Calculated properties

With DFT-LDA, we obtain for the neutral In vacancy (V<sub>In</sub>) (site 2 of 7) in In<sub>7</sub>GaAs<sub>6</sub>Sb<sub>2</sub> (#6) (32-atom cell) (remark: doubtful) a total spin magnetic moment of the cell of 0.000 μ_B and a largest local magnetic moment (spin contribution) of 0.000 μ_B.

Calculations on Lu incorporated on the Gd sublattice (Lu<sub>Gd</sub>) (site 1 of 3) in monoclinic gadolinium oxide (1 in 12) with GGA-PBEsol yield a total spin magnetic moment of the cell of 77 μ_B and a largest local magnetic moment (spin contribution) of 6.850 μ_B.